Calculated properties

PBEsol gives BaY2Hg4 (space group Immm) an atomic volume of 26.8 Å³/atom.